First-principles data

KH2AsO4 (space group Cc); r2SCAN+rVV10; net magnetic moment 0.00 μB/atom
La₂NCl₃ (space group Ibam); HSE06; calculated least direct gap 4.47 eV